First-principles data

## beta-ZrSi, +2.25% strain applied along the [100] axis
HISS results
density of states within about 0.2 eV of the Fermi level: 0.222 states/eV per atom
mean Fermi velocity: 5.473 10⁵ m/s
energy relative to the unstrained cell: 4.858 meV/atom
uniaxial stress, positive in tension: 4.154 GPa

## RuP [Pnma]
DFT-r2SCAN results
density of states within about 0.2 eV of the Fermi level: 0.522 states/eV per atom

## rhombohedral WNbV2C3 [R3m]
MS-PBEl results
density of states within about 0.2 eV of the Fermi level: 0.521 states/eV per atom

## Co [Pm-3n]
DFT-r2SCAN results
density of states within about 0.2 eV of the Fermi level: 1.071 states/eV per atom
spin polarisation near the Fermi level: -76.10 %
shear modulus (Hill average): 80.68 GPa
Young's modulus (Hill average): 215.1 GPa
elastic constant C11: 384.6 GPa
elastic constant C12: 129.7 GPa
experimental value: Co (P63/mmc): shear modulus = 77.47 GPa (polycrystal, averaged literature data, extrapolated to 0 K with empirical linear temperature law), Young's modulus = 211 GPa (modulus in tension)